DFT results

When a substitutional tin impurity at the hafnium site paired with lithium in an interstitial position in monoclinic HfO2 (space group P2_1/c) (q = 0, S = 1/2, approximately C1 symmetry) is calculated with r²SCAN on HSE06 geometries (remark: this charge is never the stable one), the sum of Hf atomic spin populations is 0.09 electrons, the sum of Li atomic spin populations is 0.02 electrons, the sum of O atomic spin populations is 0.51 electrons and the sum of Sn atomic spin populations is 0.38 electrons.